First-principles data

## vapor-phase elimination of atomic Cl from PCl2 to give PCl
PBE0-D3(BJ)//ωB97X-D3(BJ) results
remark: not checked against measurements
bond dissociation energy at 0 K: 3.37 eV

## the gas-phase dissociation VOF → VF + O
ωB97M-V//ωB97X-D3(BJ) results
remark: not checked against measurements; unsure, as CCSD(T) disagrees
bond dissociation energy at 0 K: 6.28 eV

## gas-phase dissociation GaMeCl → GaCl + CH3
PBE0-D3(BJ)//ωB97X-D3(BJ) results
remark: not checked against measurements
bond dissociation energy at 0 K: 0.90 eV

## vapor-phase elimination of atomic Cl from RhCl(NH2) to give Rh(NH2)
B2GP-PLYP-D3(BJ)//ωB97X-D3(BJ) results
remark: not checked against measurements; a ground state's spin is unsure
bond dissociation energy at 0 K: 3.43 eV

## gas-phase Ge(NH2)2 fragmentation yielding Ge(NH2) and NH2
CCSD(T)//ωB97X-D3(BJ) results
remark: not checked against measurements
bond dissociation energy at 0 K: 3.61 eV

## the gas-phase dissociation MoBr2(CO)3 → MoBr2(CO)2 + CO
B2GP-PLYP-D3(BJ)//ωB97X-D3(BJ) results
remark: not checked against measurements; a ground state's spin is unsure
bond dissociation energy at 0 K: 1.19 eV

## vapor-phase elimination of atomic H from ZrH2Cl2 to give ZrHCl2
PBE0-D3(BJ)//ωB97X-D3(BJ) results
remark: not checked against measurements
bond dissociation energy at 0 K: 2.87 eV

## vapor-phase elimination of atomic Br from CHClBrI to give CHClI
ωB97M-V//ωB97X-D3(BJ) results
remark: not checked against measurements
bond dissociation energy at 0 K: 2.45 eV